Calculated properties

crystal	symmetry	system	method	remark	result
(1 0 0)-oriented NiTiGeSi surface	#31	5.8-Å-thick slab	PBE	-	mean distance to the nearest neighbour 2.448 Å; distance between the film's outermost nuclei 4.388 Å; shortest distance between two atoms 2.313 Å
(1 1 0)-oriented PdRh surface	#123	5.8-Å-thick slab	PBEsol	-	mean distance to the nearest neighbour 2.649 Å; distance between the film's outermost nuclei 3.822 Å; shortest distance between two atoms 2.622 Å
roquesite (InCuS2)	-	(1 1 0) slab, 9.9-Å-thick slab	PBE	-	mean distance to the nearest neighbour 2.325 Å; distance between the film's outermost nuclei 8.312 Å; shortest distance between two atoms 2.214 Å
(1 0 0)-oriented ordered NiGe0.5Si0.5 surface	#4	18.2-Å-thick slab	LDA	-	mean distance to the nearest neighbour 2.320 Å; distance between the film's outermost nuclei 17.01 Å; shortest distance between two atoms 2.217 Å
(11-20)-oriented PbSnGe2 surface	#160	6.7-Å-thick slab	PBE	-	mean distance to the nearest neighbour 2.747 Å; distance between the film's outermost nuclei 5.293 Å; shortest distance between two atoms 2.707 Å
In2S3	R-3c	(10-11) surface, 5.5 Å film	PBE	-	mean distance to the nearest neighbour 2.470 Å; distance between the film's outermost nuclei 5.074 Å; shortest distance between two atoms 2.399 Å
In5N2P2As	I-4m2	(100) surface, 7.9 Å film	PBEsol	-	mean distance to the nearest neighbour 2.303 Å; distance between the film's outermost nuclei 7.379 Å; shortest distance between two atoms 2.121 Å
(0 1 0)-oriented ordered ZnS0.5Se0.5 surface	#26	13.7-Å-thick slab	PBE	-	mean distance to the nearest neighbour 2.376 Å; distance between the film's outermost nuclei 11.78 Å; shortest distance between two atoms 2.340 Å
ZrTi4N5	Immm	(001) surface, 22.7 Å film	PBEsol	-	mean distance to the nearest neighbour 2.080 Å; distance between the film's outermost nuclei 21.17 Å; shortest distance between two atoms 1.969 Å
(0 0 1)-oriented t-NbLaO4 surface	-	8.8-Å-thick slab	PBE	-	mean distance to the nearest neighbour 1.963 Å; distance between the film's outermost nuclei 7.637 Å; shortest distance between two atoms 1.832 Å
(1 0 0)-oriented ordered Ga0.6Al0.4As0.2Sb0.8 surface	#44	6.4-Å-thick slab	PBEsol	doubtful: the cell's symmetry or starting geometry may have kept it from a lower structure	mean distance to the nearest neighbour 2.598 Å; distance between the film's outermost nuclei 4.887 Å; shortest distance between two atoms 2.453 Å
GaAu	-	thin film exposing the (001) face, thickness ≈ 9 Å, La substituted for the outermost Ga	PBEsol	-	mean distance to the nearest neighbour 2.655 Å; height between the outermost atoms 8.790 Å; distance from a replaced site to the nearest atom of the rest of the film 3.056 Å
(10-10)-oriented wurtzite GaAs surface	-	13.8-Å-thick slab	PBEsol	-	mean distance to the nearest neighbour 2.439 Å; distance between the film's outermost nuclei 12.11 Å; shortest distance between two atoms 2.376 Å
(10-10)-oriented TaN surface	#189	16.3-Å-thick slab	LDA	-	mean distance to the nearest neighbour 2.061 Å; distance between the film's outermost nuclei 14.51 Å; shortest distance between two atoms 2.023 Å
(11-20)-oriented NiCo2Si6 surface	#164	5.6-Å-thick slab	r2SCAN	-	mean distance to the nearest neighbour 2.278 Å; distance between the film's outermost nuclei 3.811 Å; shortest distance between two atoms 2.261 Å
(1 0 0)-oriented ordered Ga0.8Al0.2As surface	#82	13.6-Å-thick slab	PBE	-	mean distance to the nearest neighbour 2.511 Å; distance between the film's outermost nuclei 13.52 Å; shortest distance between two atoms 2.460 Å
CrB-type YbSi	Cmcm	(001) surface, 7.7 Å film	PBEsol	-	mean distance to the nearest neighbour 2.712 Å; distance between the film's outermost nuclei 6.130 Å; shortest distance between two atoms 2.360 Å
Au3Mg2	P-3m1	(0001) surface, 5.6 Å film	PBEsol	-	mean distance to the nearest neighbour 2.667 Å; distance between the film's outermost nuclei 3.158 Å; shortest distance between two atoms 2.618 Å
(1 0 0)-oriented SnCdNa2Te4 surface	#121	12.3-Å-thick slab	PBEsol	-	mean distance to the nearest neighbour 2.926 Å; distance between the film's outermost nuclei 11.45 Å; shortest distance between two atoms 2.758 Å
Sn2SSe	Pmc21	sheet, 1 layer	rev-vdW-DF2	-	mean distance to the nearest neighbour 2.655 Å; height between the outermost atoms 2.875 Å; lattice constant a 4.158 Å; lattice constant b 4.329 Å
ZrTiGe2Si2	C2	(100) surface, 10.9 Å film	PBEsol	-	mean distance to the nearest neighbour 2.578 Å; distance between the film's outermost nuclei 8.882 Å; shortest distance between two atoms 2.531 Å
Cd3Br4Cl2	P-1	sheet, 1 layer	r2SCAN+D3(BJ)	-	mean distance to the nearest neighbour 2.713 Å; height between the outermost atoms 3.196 Å; lattice constant a 6.811 Å; lattice constant b 11.79 Å
(11-20)-oriented ordered In0.8Al0.2As surface	#160	8.6-Å-thick slab	PBE	-	mean distance to the nearest neighbour 2.601 Å; distance between the film's outermost nuclei 7.189 Å; shortest distance between two atoms 2.453 Å
(0 1 0)-oriented NbTiSi4 surface	#38	7.0-Å-thick slab	PBEsol	-	mean distance to the nearest neighbour 2.469 Å; distance between the film's outermost nuclei 5.744 Å; shortest distance between two atoms 2.372 Å